First-principles data

low-cristobalite SiO2(101) carrying 4.9 single (Q³) SiOH groups per 100 Å², reaction O-SiHCl2* + H2O2 → O-SiCl2(OH)* + H2O (oxidant's insertion; following O-H* + SiHCl3 → O-SiHCl2* + HCl; the grafted Si is bonded to one O of the surface), simulation box cross-sectional area: 1.63 nm2 / HSE06-D3(BJ)//r2SCAN+rVV10 (remark: not checked against measurements) / ΔE_ads of the pre-reaction complex (negative when bound) -0.69 eV / energy of the separated products relative to the separated reactants -4.90 eV / relative energy of the adsorbed product state before desorption (separated reactants = 0) -5.03 eV / gaseous product desorption energy 0.13 eV
Ge(110), with one H on each top Ge atom, etch step (*Ge)(*GeH)2GeI + I(g) → (*GeH)2GeI2 + *Ge• (I• breaking the Ge-Ge back bond), 1.36 nm² cell / HSE06-D3(BJ)//r2SCAN+rVV10 (remark: not checked against measurements; without the halogen atom's spin-orbit coupling) / ΔE_ads before reaction (negative if bound) -0.64 eV / reaction energy referenced to the separated reactants -0.65 eV